a model fitted to full electron-phonon transport (PBEsol, on bands fitted to HSE06's, with spin-orbit coupling) run on zirconium triselenide (P21/m, monoclinic) finished: best power factor with holes, as a mean over directions, by a model fitted to full matrix elements = 8.1 μW/(cm K²)
a model fitted to full electron-phonon transport (PBEsol, on bands fitted to HSE06's, with spin-orbit coupling) run on CdAlSbTe (R3m, rhombohedral) (remark: not converged) finished: best power factor with holes, as a mean over directions, by a model fitted to full matrix elements = 10 μW/(cm K²)